Simulation summary

Q: What does r²SCAN give for BiBSe3O9 [P21/c]?
A: The distance to the convex hull is 0.0 meV/atom, the energy of cohesion is 4.19 eV per atom, the density ρ is 5.26 g cm⁻³ and the E_form (SOC) is -1.181 eV per atom.

Q: What does r²SCAN give for trigonal Y2Au7Al12 [#147]?
A: The NN Au–Al separation is 2.58 Å and the NN Y–Au separation is 3.16 Å.

Task: estimate the r2SCAN+rVV10 result for C6H6Br2Cl2CuN4 [P21/c].
Answer: magnetic moment on the copper atom 0.63 Bohr magnetons and magnetic moment on the chlorine atom 0.09 Bohr magnetons

Task: estimate the r2SCAN+U result for tetragonal Mg14ZnFeO16 [#123].
Answer: Vzz at the Zn nucleus -0.38 ×10²¹ V/m², EFG asymmetry parameter η at the Zn site 0.00, size of the Zn NMR quadrupolar coupling CQ 1.12 MHz, highest pure quadrupole resonance frequency of zinc 0.335 MHz, Vzz at the Fe nucleus 18.9 ×10²¹ V/m² and EFG asymmetry parameter η at the Fe site 0.00

Q: What does r²SCAN give for monoclinic Na4BiInO6 [#5]?
A: The size of the In NMR quadrupolar coupling CQ is 76.3 MHz and the highest pure quadrupole resonance frequency of indium is 12.7 MHz.

Q: What does r2SCAN+U give for tetragonal RaGdMn2O5 [#123]?
A: The PDOS(EF) of radium 6d orbitals per eV per atom of Ra is 0.002, the PDOS(EF) of gadolinium 5d orbitals per eV per atom of Gd is 0.007, the PDOS(EF) of gadolinium 4f orbitals per eV per atom of Gd is 0.004, the PDOS(EF) of manganese 3d orbitals per eV per atom of Mn is 0.20 and the PDOS(EF) of oxygen 2p orbitals per eV per atom of O is 0.060.

Q: What does r2SCAN+rVV10 give for triclinic C18H10N2O [#2]?
A: The electron effective mass at 8° from the b axis is 3.1 m0, the me* (14° from [10−1]) is 13 m0 and the me* (12° from [101]) is 26 m0.

Q: What does r²SCAN give for rhombohedral Y3Fe7B2 [#166]?
A: The plasma frequency is 1.02 eV, the root-mean-square Fermi velocity is 1.36 ×10⁵ m/s, the product of electrical resistivity ρ and carrier mean free path λ is 69.3 ×10⁻¹⁶ Ω m², the ωp,min is 0.72 eV, the largest principal plasma frequency is 1.13 eV and the resistivity scaling figure of merit ρλ for the best axis is 57.2 ×10⁻¹⁶ Ω m².

Q: What does r2SCAN+U give for delafossite CoPdO2 [R-3m]?
A: The N(EF) is 0.12 per eV per atom.

Task: estimate the r²SCAN result for Nb6RhSb [Pm-3].
Answer: real permittivity ε′ at 633 nm -12 and imaginary dielectric function ε2(633 nm) 36

Task: estimate the r2SCAN+rVV10 result for hexagonal Y6AlSb2 [#189].
Answer: total spin magnetization with SOC 5.92 μB per formula unit

Task: estimate the r2SCAN+rVV10 result for monoclinic La4AuPTe2 [#10].
Answer: number of 5d electrons per lanthanum atom in filled states 2.1, number of 4f electrons per lanthanum atom in filled states 0.2, centroid of the occupied La 4f PDOS (EF = 0) -2.38 eV, number of 5d electrons per gold atom in filled states 9.5, centroid of the occupied Au 5d PDOS (EF = 0) -5.14 eV and number of 3p electrons per phosphorus atom in filled states 3.8

Task: estimate the r2SCAN+rVV10 result for monoclinic C4H17B11 [#11].
Answer: formation energy from the elements -0.1 eV per atom

Task: estimate the HSE06 result for triclinic La6CoCl10 [#2].
Answer: computed bandgap energy 0.9 eV

Task: estimate the HSE06 result for tetragonal Sr2InMoO6 [#139].
Answer: computed bandgap energy 1.7 eV

Q: What does r²SCAN give for Sr2Au4Ga3Al [P-4m2]?
A: The N(EF) is 0.41 per eV per atom.

Task: estimate the r²SCAN result for Hf2Ta3Ir [P63/mmc].
Answer: size of the Ta NMR quadrupolar coupling CQ 664 MHz and highest pure quadrupole resonance frequency of tantalum 127 MHz

Q: What does r²SCAN give for tetragonal MgAgZn2 [#99]?
A: The resistivity × MFP, worst axis is 14.3 ×10⁻¹⁶ Ω m².

Q: What does r²SCAN give for orthorhombic Hf3Ga [#63]?
A: The CIE L* is 79, the CIE a* is -5, the CIELAB b* (+ yellow, − blue) is 7 and the chroma (C*ab) is 8.

Task: estimate the r²SCAN result for Ra2TcF8 [C2/m].
Answer: opposite-spin valence band edge below the VBM 1.50 eV and energy of the other spin channel's band edge above the conduction band minimum 1.13 eV

Q: What does r²SCAN give for orthorhombic MgRhGe2 [#63]?
A: The N(EF) is 0.33 per eV per atom.

Q: What does r²SCAN give for cubic ZrNi2Zn [#225]?
A: The unscreened free-electron (Drude) plasma energy is 4.88 eV, the energy of the lowest plasmon mode is 14.97 eV, the solar absorptivity of the opaque material is 42 %, the T_lum (film thickness 10 nm) is 27 % and the ⟨ε2^inter⟩ (800–2500 nm) is 32.

Task: estimate the r²SCAN result for trigonal SrZr(PO4)2 [#164].
Answer: bulk modulus B 78 GPa

Task: estimate the r²SCAN result for CaRhCu [Imma].
Answer: volume-specific absorption cross-section σ_abs/V of a small sphere in H₂O (400–700 nm) 19 μm²/μm³ and volume-specific absorption cross-section σ_abs/V of a small sphere in H₂O (700–1350 nm) 4.4 μm²/μm³